compound	symmetry	functional	remark	adsorption energy of COOH less that of HCOO by r2SCAN [eV]
hexagonal Ni₃Hf₂Si	P6₃/mmc, hexagonal	r²SCAN	+1.33 eV and +0.94 eV on other faces	1.196